## NiPtY in P31m
r2SCAN-L results
density of states within about 0.4 eV of the Fermi level: 0.652 states/eV per atom

## Ir2La2O7 in Fd-3m
HISS results
density of states within about 0.4 eV of the Fermi level: 0.213 states/eV per atom

## Mo6NbTa in P4/mmm, neutral Nb-on-Ta antisite (Nb_Ta), 32-atom cell
r²SCAN results
density of states within about 0.4 eV of the Fermi level: 0.495 states/eV per atom

## matlockite-type BaFCl in P4/nmm
HSE results
theoretical smallest direct gap: 6.754 eV

## InBiO3(001) in Pnma, 11.2 Å film
r²SCAN results
electron affinity: 2.7 eV

## Ti4HfC5(100) in I4/m, 10.3 Å film
MACE-MPA-0 (machine-learned potential) results
surface energy: 2.7 J/m2

## YBr3 in R-3, 2D sheet, 4 layers
r2SCAN+D3(BJ)-ATM results
cleavage energy: 0.1 J/m2

## CrS2 in R3m, sheet, 3 layers
HSE06+D3 results
cleavage energy: 0.4 J/m2